DFT results

r²SCAN run on low-density non-crystalline InGaZnO₄ (mass density 5.53 g/cm³), Ga atom (neighbours O at 1.80, 1.82 and 1.84 Å; H at 1.63 Å; nearest metal Zn at 2.93 Å; 1.58 Å from the defect) at an O vacancy holding one H (charge -1; as H on metal; the missing O was bonded to 1 In and 2 Ga; nearest metals Ga at 1.6 Å, In at 2.1 Å, Ga at 2.5 Å, Zn at 3.4 Å and In at 3.5 Å) (remark: such values missed their lab check; a learned potential made the glass; metals trap two of the electrons, and in HSE06 such forms are almost never as stable as charge +1; includes a lasting rearrangement of the glass) finished: ⁷¹Ga C_Q = -15.6 MHz, asymmetry parameter of the nuclear quadrupole interaction = 0.84
LAK on r2SCAN geometries run on amorphous In-Ga mixed oxide with a molar In-to-Ga ratio of 1:2, Ga atom (bonded to 5 O; 3.72 Å from the defect) at an O vacancy holding two H (charge +2; as one H on metal and a hydroxyl; the missing O was bonded to 1 In and 2 Ga; nearest metals Ga at 1.8 Å, In at 2.1 Å, Ga at 2.2 Å, In at 3.3 Å and Ga at 3.6 Å) (remark: such values missed their lab check; a learned potential made the glass; the structure isn't a minimum in HSE06) finished: ⁷¹Ga C_Q = 11.0 MHz
LAK on r2SCAN geometries run on amorphous Ga2O3, Ga atom (bonded to 5 O; 2.12 Å from the defect) at an O vacancy (charge +2; the missing O was bonded to 3 Ga; nearest metals Ga at 2.0 Å, Ga at 2.1 Å, Ga at 2.7 Å, Ga at 3.0 Å and Ga at 3.0 Å) (remark: such values missed their lab check; a learned potential made the glass) finished: ⁷¹Ga C_Q = 26.6 MHz
r²SCAN run on amorphous In-Ga mixed oxide with a molar In-to-Ga ratio of 1:1, Ga atom (bonded to 5 O; to 4 O without the defect; 3.21 Å from the defect) at interstitial H (charge -1; as H on metal; nearest metals Ga at 1.5 Å, In at 1.9 Å, In at 3.1 Å, Ga at 3.2 Å and Ga at 3.2 Å) (remark: such values missed their lab check; a learned potential made the glass; usually not the lowest form at this charge; the sign means little, as η is near 1) finished: ⁷¹Ga C_Q = 15.0 MHz, asymmetry parameter of the nuclear quadrupole interaction = 0.94